Calculated properties

chalcopyrite silver gallium sulfide
functional: PBEsol
formation energy: -0.52 eV per atom
experiment: formation enthalpy = -302.8 kJ/mol, or -0.7846 eV/atom (298 K, EMF)

Sc2Hg3Sb4 in P-43m, cubic, +1.2% axial strain in the [110] direction
functional: HSE06
computed smallest direct gap: 1.075 eV